adsorbed CH2CHC on Rh(100) / rev-vdW-DF2 / shortest bond from adsorbate C to surface Rh: 2.02 Å / C-C bond length within the adsorbate: 1.43 Å / longest C-H bond length within the adsorbate: 1.10 Å